Task: estimate the SevenNet-l3i5 (machine-learned potential) result for ReTiSi (P-62m, No. 189) (remark: without LO-TO splitting).
Answer: highest optical phonon frequency at Γ 372 cm^-1

Q: What does revPBE give for Cu2Au (P-3m1, No. 164) (remark: without LO-TO splitting)?
A: The highest optical phonon frequency at Γ is 225 cm^-1.